ZnYAsS [R3̄m] by HSE06 → calculated band gap 0.95 eV
RhRu₃Y₄ [Pmmm] by r2SCAN → electrons per atom (filled shells, Y 4d) 2.0, band centre from the Fermi level (filled shells, Y 4d) -1.91 eV, electrons per atom (filled shells, Ru 4d) 7.5, band centre from the Fermi level (filled shells, Ru 4d) -1.44 eV, electrons per atom (filled shells, Rh 4d) 8.4, band centre from the Fermi level (filled shells, Rh 4d) -2.21 eV
Y4Ni3Zn [Pmm2] by r2SCAN → reflectance (450 nm) 54 %, reflectance (550 nm) 57 %, reflectance (633 nm) 58 %, reflectance (650 nm) 58 %
HgCa₂Te₄O₁₀Cl₂ [P1̄] by r2SCAN → quadrupole coupling size (Cl) 13.1 MHz, highest NQR line (Cl) 6.69 MHz